Calculated properties

We ran DFT-r2SCAN on aluminum niobate (space group Pnc2) and found that its largest Pockels coefficient is 5.31 pm/V, its largest n3r is 49.7 pm/V and its largest n3r over the permittivity along the field is 2.83 pm/V.
When FIrS (space group P3m1) is calculated with r2SCAN and r2SCAN+rVV10, the largest Pockels coefficient is 5.72 pm/V, the largest n3r is 171 pm/V and the largest n3r over the permittivity along the field is 17.6 pm/V.
We ran r2SCAN and r2SCAN+rVV10 on CdTe5Zn4 (space group P3m1) and found that its largest Pockels coefficient is 4.71 pm/V, its largest n3r is 102 pm/V and its largest n3r over the permittivity along the field is 9.80 pm/V.
When Cu3FS3Te (space group R3m) is calculated with DFT-r2SCAN, the largest Pockels coefficient is 5.04 pm/V, the largest n3r is 182 pm/V and the largest n3r over the permittivity along the field is 13.3 pm/V.